First-principles data

Formula	Space group	System	Theory	Average volume per atom [Å3/atom]
Ta$_4$SnC$_2$Se	P$\bar{6}$m2, No. 187	uniaxially strained by -1.5% along [1$\bar{1}$00]	PET-MAD-S 1.6 (machine-learned potential)	15.1